tetragonal Zr4CoP (P4/mcc) by r²SCAN+rVV10 => theoretical density 6.84 g cm⁻³, energy above the convex hull of competing phases 116 meV atom⁻¹, cohesive energy 6.04 eV atom⁻¹, N(EF) 0.88 per eV per atom
orthorhombic TbAgSe2 (P2_12_12_1) by r²SCAN => heat of formation -1.43 eV atom⁻¹
orthorhombic KTb2CuS4 (Cmcm) by GGA-PBEsol => lowest frequency of the zone-centre optic modes and the cell-doubling phonons, calculated with PBEsol 25 1/cm
monoclinic LiSbO2 (C2/c) by r²SCAN+rVV10 with independent particles and HSE06's gap => high-frequency dielectric constant ε∞ in the independent-particle approximation 4.06, reciprocal dispersive power 15.2, spread in the absorption edge across light polarizations 0.62 eV, theoretical maximum solar cell efficiency for a film 500 nm thick 2.6 %, optical absorption coefficient α at 589 nm 0.00 per μm
tetragonal Mg2PdH2 (I4/mmm) by r²SCAN => volume per atom 11.8 Å^3/atom
trigonal CaIn3P3 (P3m1) by r²SCAN => r2SCAN electronic dielectric constant 10.03
triclinic Li3Ge4Cl11 (P-1) by r²SCAN+D4 => heat of formation -1.29 eV atom⁻¹
monoclinic lithium metatitanate (C2/m) by HSE => heat of formation -2.75 eV atom⁻¹ [measured: Li2TiO3 (C2/c): formation enthalpy -1670.7 kJ/mol (298.15 K)]